When oxygen interstitial close to the amorphous HfO2/amorphous InGaZnO4 interface (in a-InGaZnO4, 5.9 Å from interface 2, bonded to 1 In, 1 O and 1 Zn for q = 0, to 1 Ga, 1 In and 1 Zn for q = -2) is calculated with HISS (remark: one site in one model; a metastable level in HSE06; its depth differs with its charge; the same calculation in HSE06 missed its lab check), the Fermi level above the amorphous InGaZnO4 VBM at which charge states -1 and -2 have equal formation energy is 1.83 eV.
We ran HSE06 on C-for-O substitution with extra H near the interface of a-SiO2 capping a-InGaZnO4 (model 2) (3.7 Å from interface 1 on the amorphous InGaZnO4 side) (remark: one site in one model; one charge is only metastable; the glass itself may hold the carrier; includes a wider rearrangement of the stack; an unsure charge correction; this method missed its lab check) and found that its Fermi level above the amorphous InGaZnO4 VBM at which charge states +3 and +2 have equal formation energy is 3.11 eV.